Relaxed structures from a DFT study of Ta on Ge's site in Ge4SeS3 (P-1)

They can include metastable forms and reference structures, such as a clean host or a free molecule. Learned potentials proposed many of the starting structures, and made any amorphous part.

A periodic cell (Ge31S24Se8Ta, charge +2, atomic moments summing to 0.7 μB), relaxed in r2SCAN+rVV10 with forces of up to 0.22 eV/Å left:
64
Lattice="2.3529 -11.3034 -0.0003 -11.5463 -0.0593 -0.0006 -3.515 2.8268 -10.6645" pbc="T T T"
Ge -12.572 -7.419 -9.476
Ge -6.86 -7.252 -9.514
Ge -8.062 -1.779 -9.456
Ge -5.734 0.975 -9.477
Ge -4.706 -4.672 -9.434
Ge -10.314 -4.598 -9.374
Ge -13.727 -1.893 -9.437
Ge -11.404 0.987 -9.395
S -3.46 -7.839 -9.264
S -9.17 -7.847 -9.194
S -4.599 -2.301 -9.186
S -12.693 -5.033 -9.057
S -10.428 -2.191 -9.082
S -13.809 0.555 -9.146
S -8.11 0.64 -9.108
S -7.026 -4.925 -9.041
S -4.05 -5.033 -7.169
Se -6.365 -7.774 -7.091
S -5.147 0.617 -7.132
Se -0.566 -7.816 -7.001
S -9.818 -5.041 -7.019
Se -7.537 -2.104 -6.952
S -10.936 0.627 -7.015
Se -1.767 -2.136 -6.919
Ge -9.595 -7.443 -6.788
Ge -3.904 -7.383 -6.783
Ge -5.02 -1.785 -6.784
Ge -2.771 0.965 -6.809
Ge -1.665 -4.662 -6.712
Ge -10.79 -1.782 -6.709
Ge -8.555 0.998 -6.745
Ge -7.467 -4.617 -6.62
Ge -7.735 -6.745 -3.97
Ge -11.112 -3.892 -3.992
Ge -5.318 -3.83 -3.987
Ge -8.875 -1.083 -3.98
Ge -9.913 -9.584 -3.936
Ge -3.052 -1.104 -3.897
Ge -4.018 -9.515 -3.839
Ge -1.879 -6.887 -3.831
Se -5.208 -6.364 -3.814
S -7.568 -9.151 -3.666
Se -10.956 -6.44 -3.745
S -8.73 -3.496 -3.716
S -2.924 -3.511 -3.661
Se -12.112 -0.777 -3.683
Se -6.347 -0.713 -3.721
S -1.7 -9.235 -3.092
S -4.695 -9.122 -1.562
S -8.076 -6.288 -1.602
S -5.817 -3.515 -1.621
S 0.005 -3.529 -1.604
S -9.222 -0.696 -1.594
S 1.164 -9.023 -1.48
S -2.341 -6.31 -1.536
Ge -8.203 -3.872 -1.353
S -3.508 -0.742 -1.435
Ge -7.046 -9.578 -1.288
Ge -4.758 -6.686 -1.307
Ge -2.397 -3.896 -1.298
Ge -10.435 -6.6 -1.247
Ge -11.554 -1.188 -1.173
Ge -5.935 -1.137 -1.228
Ta -0.976 -9.734 -0.788

A periodic cell (Ge71S54Se18Ta, charge +2, atomic moments summing to 0.7 μB), relaxed in r2SCAN+rVV10:
144
Lattice="6.8548 8.5378 -10.6638 6.9353 8.5062 10.6651 10.3842 -8.4173 -10.6642" pbc="T T T"
Ge 14.568 1.16 -17.388
Ge 14.359 -0.997 -14.608
Ge 13.207 4.67 -14.581
Ge 18.872 4.762 -14.646
Ge 16.577 1.662 -14.52
S 21.243 5.155 -14.362
Se 13.325 2.155 -14.349
S 15.576 4.955 -14.184
S 11.467 -3.458 -12.261
S 13.766 -0.687 -12.257
S 10.35 2.211 -12.231
S 12.628 5.032 -12.25
S 18.448 5.083 -12.239
S 16.243 1.737 -12.086
Ge 11.356 -1.054 -11.964
Ge 10.238 4.637 -11.985
Ge 13.778 1.686 -11.875
Ge 12.545 7.444 -11.938
Ge 18.351 7.524 -11.897
Ge 16.169 4.564 -11.809
Ge 15.088 -1.491 -9.457
Ge 10.5 -7.355 -9.395
Ge 12.846 -4.551 -9.397
Ge 9.308 -1.677 -9.441
Ge 11.614 1.149 -9.354
Ge 17.273 1.084 -9.354
Ge 8.172 3.959 -9.394
Ge 13.883 3.994 -9.406
Ge 19.79 3.982 -9.436
Ge 10.468 6.766 -9.35
Ge 16.188 6.786 -9.444
Ge 22.053 6.841 -9.363
S 12.795 -2.072 -9.176
S 17.368 3.441 -9.178
S 10.459 -4.926 -9.066
S 11.522 3.562 -9.075
S 8.09 6.373 -9.052
S 13.834 6.418 -9.063
S 19.66 6.409 -9.093
S 10.334 9.185 -9.08
S 16.152 9.188 -9.141
S 21.915 9.262 -9.084
S 9.242 0.736 -9.043
S 14.942 0.844 -8.95
S 16.801 6.313 -7.118
S 7.575 -4.97 -7.017
Se 9.823 -2.097 -6.959
S 6.367 0.686 -7.028
S 12.112 0.716 -6.982
S 5.232 6.334 -6.988
S 10.984 6.366 -6.979
Se 13.195 9.286 -6.961
Se 8.625 3.562 -6.901
Se 14.382 3.648 -6.908
Se 7.439 9.214 -6.884
Se 18.988 9.261 -6.942
Ge 6.495 -1.729 -6.78
Ge 12.33 -1.689 -6.759
Ge 16.909 3.935 -6.753
Ge 15.703 9.697 -6.789
Ge 9.948 -4.621 -6.709
Ge 8.735 1.036 -6.675
Ge 5.386 3.929 -6.718
Ge 11.133 3.961 -6.702
Ge 7.601 6.684 -6.696
Ge 19.156 6.732 -6.746
Ge 13.349 6.76 -6.687
Ge 9.956 9.599 -6.716
Ge 14.44 1.142 -6.549
Ge 14.23 -0.979 -3.951
Ge 5.062 1.85 -3.953
Ge 10.829 1.859 -3.985
Ge 16.6 1.911 -3.975
Ge 13.049 4.661 -3.964
Ge 18.809 4.656 -3.962
Ge 15.469 7.556 -3.994
Ge 11.908 10.328 -3.959
Ge 14.325 13.208 -4.011
Ge 8.532 -1.185 -3.924
Ge 7.247 4.688 -3.852
Ge 9.633 7.537 -3.909
Ge 17.73 10.317 -3.924
Se 5.233 -0.681 -3.764
Se 15.567 5.035 -3.762
Se 14.439 10.684 -3.78
Se 11.007 -0.674 -3.729
S 13.193 2.254 -3.681
S 18.967 2.257 -3.684
Se 4.011 4.918 -3.717
Se 9.756 5.041 -3.666
S 17.842 7.899 -3.654
Se 8.67 10.651 -3.72
S 16.689 13.554 -3.688
S 7.408 2.27 -3.599
S 11.985 7.918 -3.625
S 6.344 7.7 -3.366
S 13.81 13.538 -1.654
S 2.299 -0.676 -1.619
S 8.075 -0.67 -1.581
S 13.853 -0.575 -1.583
S 4.546 2.153 -1.589
S 10.348 2.171 -1.614
S 16.107 2.221 -1.617
S 12.672 5.048 -1.587
S 14.952 7.884 -1.639
S 11.545 10.762 -1.59
S 9.075 8.007 -1.481
S 6.771 5.16 -1.448
Ge 2.161 1.734 -1.329
Ge 7.972 1.752 -1.28
Ge 13.731 1.841 -1.313
Ge 16.031 4.634 -1.271
Ge 12.592 7.467 -1.288
Ge 14.903 10.309 -1.29
Ge 11.441 13.178 -1.347
Ge 13.72 15.947 -1.312
Ge 4.421 4.556 -1.21
Ge 10.323 4.58 -1.206
Ge 9.188 10.432 -1.228
Ta 6.808 7.598 -0.895
Ge 8.108 3.924 1.074
Ge 10.487 6.889 1.097
Ge 5.84 1.073 1.204
Ge 11.687 1.098 1.233
Ge 14.006 3.932 1.284
S 8.022 6.458 1.283
Ge 12.857 9.642 1.283
S 5.773 3.51 1.529
S 11.615 3.524 1.543
S 13.877 6.373 1.526
S 10.445 9.262 1.56
S 12.728 12.05 1.58
S 8.703 3.551 3.467
S 7.568 9.109 3.544
S 2.977 3.469 3.634
Se 5.207 6.37 3.586
Se 10.909 6.4 3.581
Se 9.795 12.034 3.724
Ge 7.701 6.727 3.751
Ge 5.346 3.824 3.902
Ge 11.05 3.884 3.874
Ge 9.961 9.51 3.923
Ge 9.665 7.418 6.688
Se 6.361 7.806 6.864

A periodic cell (Ge71S54Se18Ta, charge +3), relaxed in r2SCAN+rVV10:
144
Lattice="6.8548 8.5378 -10.6638 6.9353 8.5062 10.6651 10.3842 -8.4173 -10.6642" pbc="T T T"
Ge 14.56 1.188 -17.418
Ge 16.58 2.013 -14.755
Ge 14.126 -1.004 -14.718
S 16.626 -0.539 -14.704
Ge 18.889 4.908 -14.653
Se 14.305 -3.482 -14.459
Se 19.039 2.369 -14.47
Ge 13.15 4.702 -14.546
Se 13.309 2.153 -14.303
S 21.245 5.183 -14.307
S 15.541 5.055 -14.213
Ta 16.693 -0.605 -12.436
S 14.185 -0.723 -12.27
S 16.31 1.891 -12.285
S 11.425 -3.467 -12.218
S 10.345 2.227 -12.2
S 12.613 5.05 -12.212
S 18.401 5.176 -12.234
Ge 13.893 1.693 -11.87
Ge 10.215 4.656 -11.947
Ge 12.56 7.468 -11.881
Ge 18.346 7.616 -11.883
Ge 11.254 -1.158 -11.802
Ge 16.104 4.859 -11.838
Ge 10.486 -7.315 -9.458
Ge 9.32 -1.638 -9.41
Ge 8.148 3.957 -9.403
Ge 13.895 3.981 -9.354
Ge 19.689 4.016 -9.412
Ge 10.503 6.798 -9.353
Ge 16.22 6.82 -9.355
Ge 22.012 6.865 -9.39
Ge 12.855 -4.51 -9.345
Ge 15.166 -1.637 -9.302
Ge 17.425 1.111 -9.256
Ge 11.675 1.167 -9.294
S 10.453 -4.897 -9.066
S 12.783 -2.07 -9.083
S 17.307 3.535 -9.084
S 8.104 6.381 -9.124
S 19.623 6.441 -9.078
S 10.376 9.226 -9.077
S 16.131 9.226 -9.083
S 21.895 9.292 -9.095
S 9.282 0.747 -9.038
S 15.037 0.767 -8.965
S 11.523 3.576 -9.018
S 13.858 6.403 -9.046
S 7.564 -4.947 -7.015
S 6.387 0.706 -6.99
S 5.232 6.35 -7.039
S 10.981 6.395 -6.972
S 16.794 6.381 -7.023
Se 7.463 9.228 -6.979
Se 9.838 -2.086 -6.944
S 12.146 0.73 -6.945
Se 8.606 3.6 -6.886
Se 14.388 3.633 -6.879
Se 13.224 9.271 -6.913
Se 18.988 9.299 -6.925
Ge 7.623 6.688 -6.79
Ge 9.929 -4.608 -6.733
Ge 6.558 -1.694 -6.696
Ge 12.339 -1.675 -6.706
Ge 8.749 1.073 -6.665
Ge 5.357 3.954 -6.724
Ge 11.113 3.999 -6.654
Ge 16.907 3.98 -6.711
Ge 13.351 6.75 -6.67
Ge 19.154 6.772 -6.736
Ge 9.962 9.619 -6.725
Ge 15.737 9.635 -6.695
Ge 14.509 1.111 -6.599
Ge 16.582 1.894 -3.951
Ge 18.721 4.648 -3.978
Ge 8.513 -1.056 -3.932
Ge 14.27 -0.962 -3.943
Ge 5.066 1.863 -3.935
Ge 10.81 1.93 -3.94
Ge 7.265 4.644 -3.948
Ge 13.025 4.672 -3.934
Ge 15.478 7.545 -3.919
Ge 9.606 7.582 -3.926
Ge 11.892 10.31 -3.935
Ge 17.714 10.276 -3.871
Ge 14.275 13.2 -3.943
Se 5.241 -0.663 -3.702
Se 10.994 -0.597 -3.718
Se 15.537 5.026 -3.708
Se 14.405 10.663 -3.7
S 7.425 2.284 -3.571
S 13.177 2.276 -3.649
S 18.943 2.276 -3.647
Se 9.72 5.085 -3.632
S 11.947 7.909 -3.575
S 16.651 13.564 -3.641
S 17.872 7.869 -3.525
S 2.315 -0.657 -1.578
S 8.097 -0.647 -1.562
S 13.848 -0.552 -1.571
S 4.543 2.221 -1.573
S 16.078 2.219 -1.576
S 6.61 5.428 -1.592
S 14.957 7.872 -1.553
S 8.703 8.048 -1.578
S 11.432 10.74 -1.574
S 13.775 13.527 -1.575
S 10.351 2.222 -1.549
S 12.638 5.055 -1.545
Ge 2.162 1.748 -1.283
Ge 13.7 1.851 -1.284
Ge 4.307 4.604 -1.267
Ge 9.048 10.478 -1.275
Ge 11.392 13.169 -1.277
Ge 7.99 1.786 -1.214
Ge 15.96 4.595 -1.214
Ge 12.557 7.459 -1.215
Ge 14.898 10.302 -1.215
Ge 13.73 15.943 -1.226
Ge 10.279 4.619 -1.129
Ge 11.656 1.156 1.244
Ge 5.896 1.129 1.258
Ge 8.218 3.942 1.348
Ge 13.976 3.98 1.288
Ge 10.466 6.803 1.29
Ge 12.802 9.625 1.312
S 5.832 3.554 1.598
S 11.583 3.578 1.586
S 13.9 6.411 1.58
S 10.405 9.213 1.6
S 12.695 12.043 1.588
S 8.114 6.345 1.65
S 2.968 3.489 3.66
S 8.749 3.497 3.684
S 7.574 9.153 3.718
Se 9.782 12.063 3.725
Se 5.22 6.364 3.798
Se 10.995 6.403 3.753
Ge 5.348 3.824 3.97
Ge 11.123 3.869 3.967
Ge 7.738 6.739 4.02
Ge 9.956 9.532 3.974
Ge 9.666 7.431 6.722
Se 6.384 7.801 6.949

A periodic cell (Ge71S54Se18Ta, charge +1, atomic moments summing to 1.3 μB), relaxed in r2SCAN+rVV10:
144
Lattice="6.8548 8.5378 -10.6638 6.9353 8.5062 10.6651 10.3842 -8.4173 -10.6642" pbc="T T T"
Se 17.803 0.816 -17.532
Ge 14.559 1.179 -17.355
Ge 13.066 4.762 -14.627
Ge 18.836 4.766 -14.592
Ge 14.417 -0.883 -14.419
Ge 16.499 1.72 -14.415
Se 13.206 2.236 -14.394
S 15.443 5.119 -14.33
S 21.215 5.153 -14.324
S 16.699 -0.582 -13.653
S 12.585 5.07 -12.252
S 11.469 -3.401 -12.226
S 13.668 -0.532 -12.16
S 10.302 2.246 -12.239
S 15.996 2.373 -12.161
S 18.342 5.112 -12.236
Ge 10.194 4.672 -11.962
Ge 15.928 4.78 -11.96
Ge 11.301 -0.971 -11.943
Ge 13.611 1.91 -11.899
Ge 12.522 7.484 -11.905
Ge 18.3 7.523 -11.901
Ge 15.118 -1.483 -9.474
Ge 17.239 1.095 -9.471
Ge 10.488 -7.33 -9.371
Ge 12.842 -4.532 -9.356
Ge 9.299 -1.655 -9.421
Ge 11.598 1.175 -9.35
Ge 8.134 3.99 -9.38
Ge 13.871 4.037 -9.408
Ge 19.703 4.014 -9.418
Ge 16.214 6.821 -9.361
Ge 10.448 6.794 -9.32
Ge 22.01 6.86 -9.329
S 12.801 -2.07 -9.139
S 17.31 3.494 -9.149
S 11.502 3.594 -9.056
S 19.619 6.436 -9.061
S 16.125 9.238 -9.056
S 21.896 9.284 -9.061
S 10.45 -4.905 -9.047
S 9.224 0.759 -9.045
S 14.917 0.848 -9.021
S 8.061 6.403 -9.046
S 13.823 6.444 -9.044
S 10.329 9.213 -9.041
S 7.57 -4.943 -6.988
S 6.374 0.713 -6.976
S 12.124 0.733 -6.985
S 16.779 6.345 -7.019
S 5.206 6.357 -6.961
S 10.968 6.39 -6.958
Se 9.829 -2.07 -6.948
Se 8.6 3.598 -6.887
Se 14.378 3.643 -6.918
Se 13.193 9.28 -6.905
Se 18.974 9.276 -6.911
Ge 9.948 -4.6 -6.679
Ge 6.516 -1.69 -6.696
Ge 12.335 -1.668 -6.736
Ge 8.747 1.07 -6.667
Ge 16.906 3.938 -6.746
Ge 5.343 3.953 -6.679
Ge 11.109 3.987 -6.683
Ge 7.58 6.702 -6.684
Ge 19.14 6.742 -6.692
Ge 13.342 6.752 -6.668
Ge 9.932 9.622 -6.677
Ge 15.706 9.662 -6.69
Ge 14.468 1.134 -6.613
Ge 8.459 -1.018 -3.96
Ge 15.434 7.567 -3.968
Ge 14.241 13.235 -3.952
Ge 14.212 -0.981 -3.938
Ge 5.032 1.88 -3.935
Ge 10.822 1.889 -3.949
Ge 16.582 1.943 -3.943
Ge 13.059 4.659 -3.939
Ge 18.833 4.707 -3.917
Ge 11.856 10.327 -3.918
Ge 17.638 10.343 -3.944
Se 16.73 -0.593 -3.763
Ge 7.254 4.675 -3.832
Ge 9.613 7.547 -3.829
Se 5.191 -0.652 -3.73
Se 10.971 -0.637 -3.731
S 13.194 2.254 -3.653
S 18.954 2.292 -3.652
Se 9.763 5.036 -3.652
Se 15.571 5.041 -3.727
S 17.797 7.936 -3.651
Se 14.371 10.706 -3.726
S 16.615 13.585 -3.658
S 7.397 2.261 -3.62
Se 4.032 4.999 -3.648
S 11.984 7.92 -3.616
Se 8.604 10.651 -3.632
S 2.265 -0.651 -1.577
S 8.045 -0.623 -1.589
S 13.825 -0.583 -1.575
S 4.525 2.143 -1.563
S 10.34 2.194 -1.573
S 16.103 2.238 -1.576
S 12.669 5.058 -1.566
S 14.941 7.896 -1.596
S 13.757 13.56 -1.589
S 11.501 10.768 -1.549
S 6.833 4.966 -1.413
S 9.22 7.929 -1.391
Ge 2.137 1.762 -1.296
Ge 7.948 1.786 -1.279
Ge 13.72 1.836 -1.29
Ge 12.576 7.484 -1.275
Ge 11.373 13.185 -1.301
Ge 13.681 15.972 -1.265
Ge 4.446 4.532 -1.171
Ge 10.308 4.596 -1.191
Ge 16.036 4.656 -1.233
Ge 14.865 10.315 -1.24
Ge 9.147 10.367 -1.154
Ta 7.052 7.257 -0.609
Ge 10.579 6.829 1.224
Ge 5.851 1.076 1.268
Ge 11.658 1.129 1.271
Ge 8.203 3.812 1.264
Ge 13.995 3.964 1.322
Ge 12.844 9.651 1.325
S 8.134 6.313 1.48
S 5.815 3.498 1.6
S 11.604 3.553 1.607
S 13.863 6.397 1.602
S 10.455 9.227 1.602
S 12.694 12.065 1.62
S 7.532 9.14 3.489
S 8.72 3.529 3.631
Se 5.208 6.395 3.606
S 2.971 3.494 3.678
Se 10.939 6.408 3.716
Se 9.764 12.047 3.744
Ge 7.671 6.798 3.91
Ge 9.903 9.524 3.942
Ge 5.339 3.852 3.956
Ge 11.095 3.878 3.961
Ge 9.618 7.454 6.727

A periodic cell (Ge71S54Se18Ta, charge -1, atomic moments summing to 1.2 μB), relaxed in r2SCAN+rVV10:
144
Lattice="6.8548 8.5378 -10.6638 6.9353 8.5062 10.6651 10.3842 -8.4173 -10.6642" pbc="T T T"
Ge 14.576 1.152 -17.348
Ge 13.078 4.743 -14.641
Ge 18.842 4.73 -14.607
Ge 14.449 -0.91 -14.43
Ge 16.533 1.666 -14.417
Se 13.214 2.221 -14.411
S 15.449 5.103 -14.329
S 21.221 5.138 -14.345
S 10.312 2.229 -12.26
S 12.591 5.049 -12.268
S 11.47 -3.417 -12.236
S 13.654 -0.537 -12.195
S 15.999 2.353 -12.182
S 18.357 5.098 -12.249
Ge 10.204 4.649 -11.978
Ge 15.944 4.747 -11.951
Ge 11.307 -0.981 -11.946
Ge 13.616 1.892 -11.911
Ge 12.532 7.464 -11.917
Ge 18.308 7.505 -11.909
Ge 15.375 -1.392 -9.643
Ge 17.225 0.841 -9.599
Ge 10.495 -7.344 -9.366
Ge 12.787 -4.451 -9.376
Ge 9.372 -1.719 -9.376
Ge 8.149 3.959 -9.385
Ge 13.915 4.001 -9.401
Ge 19.612 4.036 -9.431
Ge 11.644 1.125 -9.345
Ge 10.467 6.777 -9.334
Ge 16.274 6.767 -9.322
Ge 22.012 6.835 -9.324
S 12.659 -2.096 -9.12
S 9.266 0.707 -9.053
S 14.902 0.868 -9.108
S 11.535 3.556 -9.072
S 17.295 3.632 -9.128
S 10.352 9.19 -9.053
S 16.152 9.205 -9.054
S 21.909 9.257 -9.059
S 10.402 -4.94 -9.038
S 8.079 6.376 -9.046
S 13.865 6.412 -9.048
S 19.629 6.464 -9.045
S 7.56 -4.976 -6.977
S 6.407 0.672 -6.989
S 12.156 0.699 -6.995
S 5.224 6.327 -6.963
S 10.99 6.358 -6.981
S 16.773 6.39 -6.962
Se 9.799 -2.091 -6.887
Se 8.626 3.567 -6.9
Se 14.403 3.612 -6.921
Se 7.444 9.208 -6.869
Se 13.218 9.249 -6.916
Se 18.994 9.277 -6.904
Ge 12.341 -1.736 -6.796
Ge 16.947 3.957 -6.799
Ge 9.936 -4.622 -6.668
Ge 6.558 -1.736 -6.703
Ge 8.778 1.035 -6.688
Ge 14.514 1.087 -6.695
Ge 5.344 3.916 -6.689
Ge 11.14 3.951 -6.707
Ge 7.602 6.674 -6.682
Ge 13.364 6.721 -6.682
Ge 19.143 6.745 -6.674
Ge 9.96 9.627 -6.69
Ge 15.735 9.619 -6.694
Ge 8.461 -1.035 -3.963
Ge 14.214 -0.997 -3.963
Ge 10.822 1.873 -3.955
Ge 16.59 1.933 -3.965
Ge 13.063 4.649 -3.951
Ge 15.419 7.559 -3.97
Ge 17.647 10.324 -3.964
Ge 14.248 13.22 -3.971
Ge 5.032 1.855 -3.93
Ge 18.866 4.694 -3.927
Ge 11.868 10.321 -3.918
Ge 7.243 4.655 -3.817
Ge 9.598 7.567 -3.821
Se 5.195 -0.681 -3.742
Se 10.977 -0.654 -3.734
S 13.195 2.244 -3.661
S 18.96 2.275 -3.666
Se 9.761 5.029 -3.681
Se 15.573 5.028 -3.732
S 17.784 7.922 -3.66
Se 14.392 10.692 -3.741
S 16.623 13.567 -3.674
S 7.398 2.232 -3.634
Se 4.054 4.975 -3.617
S 11.988 7.918 -3.632
Se 8.628 10.627 -3.613
S 6.329 7.799 -2.958
S 2.267 -0.675 -1.591
S 8.053 -0.646 -1.596
S 13.833 -0.597 -1.591
S 4.525 2.094 -1.565
S 10.335 2.185 -1.587
S 16.104 2.219 -1.591
S 12.661 5.053 -1.583
S 14.942 7.882 -1.601
S 11.537 10.756 -1.556
S 13.765 13.544 -1.603
S 6.897 4.856 -1.401
S 9.322 7.861 -1.4
Ge 2.149 1.744 -1.302
Ge 7.944 1.772 -1.284
Ge 13.722 1.821 -1.302
Ge 12.562 7.483 -1.284
Ge 14.872 10.297 -1.255
Ge 11.377 13.156 -1.313
Ge 13.684 15.953 -1.289
Ge 10.294 4.598 -1.231
Ge 16.04 4.64 -1.244
Ge 4.519 4.518 -1.109
Ge 9.165 10.257 -1.104
Ta 7.099 7.174 -0.595
Ge 10.67 6.754 1.213
Ge 5.88 1.055 1.258
Ge 11.67 1.109 1.272
Ge 8.274 3.751 1.269
Ge 14.008 3.936 1.328
Ge 12.871 9.614 1.314
S 8.262 6.227 1.44
S 5.859 3.465 1.571
S 11.61 3.535 1.609
S 13.911 6.357 1.607
S 10.497 9.177 1.567
S 12.716 12.032 1.613
S 7.539 9.064 3.394
Se 5.257 6.394 3.478
S 2.979 3.493 3.648
S 8.745 3.489 3.644
Se 10.976 6.382 3.72
Se 9.77 12.015 3.72
Ge 5.344 3.875 3.905
Ge 7.714 6.734 3.856
Ge 9.885 9.487 3.883
Ge 11.117 3.855 3.968
Ge 9.62 7.435 6.709
Se 6.352 7.809 6.88

A periodic cell (Ge71S54Se18Ta, charge -3), relaxed in r2SCAN+rVV10:
144
Lattice="6.8548 8.5378 -10.6638 6.9353 8.5062 10.6651 10.3842 -8.4173 -10.6642" pbc="T T T"
Ge 14.556 1.179 -17.325
Ge 13.032 4.785 -14.649
Ge 18.804 4.756 -14.604
Ge 14.444 -0.882 -14.441
Ge 16.506 1.67 -14.432
Se 13.175 2.261 -14.416
Se 14.395 -3.414 -14.269
Se 18.975 2.24 -14.259
S 15.398 5.161 -14.342
S 21.186 5.167 -14.347
S 11.423 -3.375 -12.251
S 10.27 2.274 -12.274
S 12.542 5.091 -12.279
S 18.309 5.144 -12.252
S 13.592 -0.5 -12.231
S 15.962 2.405 -12.214
Ge 11.255 -0.93 -11.977
Ge 10.157 4.692 -11.996
Ge 15.886 4.784 -11.971
Ge 13.59 1.919 -11.916
Ge 12.487 7.509 -11.933
Ge 18.259 7.549 -11.916
Ge 15.447 -1.329 -9.788
Ge 17.195 0.748 -9.743
Ge 10.478 -7.327 -9.35
Ge 12.746 -4.412 -9.368
Ge 9.381 -1.723 -9.353
Ge 8.124 3.977 -9.399
Ge 13.93 3.994 -9.391
Ge 19.554 4.083 -9.424
Ge 11.657 1.119 -9.337
Ge 10.458 6.801 -9.343
Ge 16.298 6.757 -9.297
Ge 21.997 6.858 -9.307
S 12.57 -2.081 -9.118
S 9.266 0.713 -9.061
S 14.887 0.892 -9.132
S 11.536 3.555 -9.075
S 17.248 3.742 -9.126
S 13.878 6.409 -9.055
S 10.335 9.206 -9.055
S 10.358 -4.932 -9.027
S 8.071 6.391 -9.038
S 19.617 6.515 -9.031
S 16.144 9.208 -9.045
S 21.895 9.276 -9.04
S 7.53 -4.953 -6.965
S 6.391 0.689 -7
S 12.153 0.705 -6.99
S 10.99 6.366 -6.996
Se 9.773 -2.069 -6.856
Se 8.618 3.579 -6.921
Se 14.393 3.618 -6.912
Se 20.127 3.627 -6.945
S 5.221 6.338 -6.947
S 16.751 6.431 -6.929
Se 7.438 9.223 -6.855
Se 13.207 9.264 -6.924
Se 18.976 9.313 -6.892
Ge 12.329 -1.733 -6.803
Ge 16.939 3.984 -6.808
Ge 9.906 -4.6 -6.656
Ge 6.537 -1.716 -6.697
Ge 8.768 1.042 -6.705
Ge 14.54 1.068 -6.737
Ge 5.326 3.922 -6.691
Ge 11.139 3.958 -6.72
Ge 7.607 6.68 -6.661
Ge 13.367 6.729 -6.7
Ge 19.126 6.781 -6.658
Ge 15.723 9.637 -6.698
Ge 9.958 9.652 -6.686
Ge 8.4 -0.975 -3.955
Ge 14.175 -0.97 -3.978
Ge 16.543 1.965 -3.969
Ge 15.348 7.611 -3.961
Ge 17.606 10.373 -3.977
Ge 14.196 13.262 -3.992
Ge 4.981 1.892 -3.935
Ge 10.762 1.919 -3.95
Ge 7.178 4.677 -3.857
Ge 13.005 4.696 -3.949
Ge 18.831 4.724 -3.939
Ge 9.568 7.621 -3.859
Ge 11.826 10.351 -3.929
Se 5.147 -0.649 -3.759
Se 16.694 -0.578 -3.769
Se 14.354 10.726 -3.759
Se 10.924 -0.608 -3.735
S 7.345 2.267 -3.65
S 13.136 2.29 -3.653
S 18.917 2.305 -3.667
Se 9.705 5.071 -3.715
Se 15.514 5.072 -3.732
S 11.952 7.956 -3.65
S 17.72 7.969 -3.681
S 16.573 13.611 -3.694
S 6.336 7.802 -2.966
S 2.223 -0.644 -1.601
S 8.003 -0.594 -1.592
S 13.786 -0.558 -1.597
S 4.485 2.121 -1.567
S 10.274 2.232 -1.584
S 16.054 2.259 -1.589
S 12.607 5.103 -1.582
S 14.888 7.922 -1.593
S 11.513 10.786 -1.562
S 13.729 13.585 -1.609
S 6.88 4.838 -1.419
S 9.331 7.884 -1.417
Ge 2.117 1.774 -1.301
Ge 7.884 1.846 -1.26
Ge 13.673 1.855 -1.299
Ge 10.225 4.656 -1.259
Ge 15.994 4.683 -1.25
Ge 12.48 7.522 -1.26
Ge 14.824 10.333 -1.269
Ge 11.344 13.176 -1.313
Ge 13.643 15.988 -1.273
Ge 4.511 4.573 -1.08
Ge 9.12 10.258 -1.065
Ta 7.113 7.158 -0.639
Ge 10.656 6.755 1.197
Ge 5.878 1.083 1.255
Ge 11.644 1.131 1.281
Ge 8.276 3.764 1.253
Ge 13.99 3.964 1.338
S 8.258 6.231 1.33
Ge 12.841 9.622 1.307
S 5.846 3.475 1.563
S 11.585 3.563 1.605
S 13.906 6.372 1.618
S 10.48 9.19 1.55
S 12.693 12.055 1.602
Se 5.243 6.421 3.436
S 7.52 9.064 3.352
S 2.95 3.52 3.648
S 8.721 3.506 3.632
Se 10.955 6.412 3.706
Ge 7.692 6.746 3.797
Ge 5.323 3.933 3.895
Ge 9.828 9.495 3.867
Ge 11.085 3.884 3.961
Ge 9.565 7.478 6.68
